CH3C(CH)CH3 on Mo/N-terminated β-Mo2N(001) was studied in rev-vdW-DF2 (remark: this method missed its lab check; some starts fell apart, so it may be short-lived), where its formation energy relative to CH4(g) and H2(g) equals 2.29 eV.
an additional H2O unit in noncrystalline InGaZnO4 (present as the molecule or as two hydroxyl species) (at a site beside a void where it rests at charge 0 as two hydroxyls, with O bonded to Zn at 1.92 Å, In at 2.11 Å, Zn at 2.24 Å, and O bonded to Ga at 1.96 Å, Zn at 2.17 Å, Ga at 2.20 Å, Fermi level at the conduction band minimum, against water vapour) was studied in DFT-HSE06 (remark: a learned potential made the glass; not checked against measurements, and a related check on crystals missed; without dispersion; one site in one model), where its defect formation energy, q = 0 equals -0.86 eV.
Within optB88-vdW//rev-vdW-DF2, Mo(CH3C(O)CHC(CH2)O)(acac) adsorbed on Mo(321) (acac: acetylacetonate) (remark: the same calculation in rev-vdW-DF2 missed its lab check) is found to have an E_f (vs. Mo(s), CH4(g), H2O(g), H2(g)) of 4.90 eV.
Within rev-vdW-DF2, Ni(111) with adsorbed OH (remark: this method missed its lab check) is found to have a formation energy relative to H2O(g) and H2(g) of -0.37 eV.
interstitial H near the interface of ZrO2/SiO2 on Si(001) (1.7 Å into the amorphous SiO2 from interface 1, the upper (001) face of Si against SiO2, bonded to 1 O at charge +1, bonded to 1 Si at charge -1, Fermi level at the VBM of Si, against H2 molecules) was studied in DFT-r2SCAN (remark: one site in one model; not converged with the cell's size; its depth differs with its charge; not checked against measurements), where its formation energy (q = -1) equals 1.45 eV.
Ir(111) with adsorbed CH3NCH was studied in r2SCAN+rVV10//rev-vdW-DF2 (remark: the same calculation in rev-vdW-DF2 missed its lab check), where its ΔEf (vs. CH4(g), NH3(g), H2(g)) equals 1.53 eV.
Within rev-vdW-DF2, SiH3* on Si-terminated C54-TiSi2(111) precovered with 8.8 Si*/nm² (1.36 nm² surface supercell) (remark: this method missed its lab check on clean surfaces) is found to have a formation energy relative to SiH4(g) and H2(g) of -0.56 eV and a ΔΔE_ads vs. clean surface (positive = weaker binding) of -0.16 eV.
Within RPBE//rev-vdW-DF2, an adsorbed H atom on the Si-terminated CoSi2(111) surface precovered with 5.4 SiCl/nm² (1.12 nm² surface supercell) (remark: the same calculation in rev-vdW-DF2 missed its lab check on clean surfaces) is found to have an E_form (ref. H2(g)) of -0.08 eV and a ΔΔE_ads vs. clean surface (positive = weaker binding) of 0.19 eV.
Within optB88-vdW//rev-vdW-DF2, Al(acac) adsorbed on Ru(10-15) (acac: acetylacetonate) (remark: the same calculation in rev-vdW-DF2 missed its lab check) is found to have an E_f (vs. Al(s), CH4(g), H2O(g), H2(g)) of 0.47 eV.
Within optB88-vdW//rev-vdW-DF2, atomic C adsorbed on Si-terminated tetragonal MoSi2(112) (remark: the same calculation in rev-vdW-DF2 missed its lab check; the surface itself rearranges) is found to have a formation energy relative to CH4(g) and H2(g) of 2.21 eV.
adsorbed O atom on C-precovered Rh(111), C precoverage 4.0 × 10¹⁴ cm⁻² (1.01 nm² surface supercell) was studied in rev-vdW-DF2 (remark: this method missed its lab check on clean surfaces), where its formation energy relative to H2O(g) and H2(g) equals 0.53 eV and its ΔΔE_ads vs. clean surface (positive = weaker binding) equals 0.32 eV.